{"compound": "CuCa2O3", "space_group": "No. 71", "method": "r2SCAN+D3", "shear modulus (isotropic average) [GPa]": 74.2, "E_iso [GPa]": 187, "ν (polycrystalline)": 0.259, "C11 [GPa]": 198, "C12 [GPa]": 41.4, "C13 [GPa]": 50.4}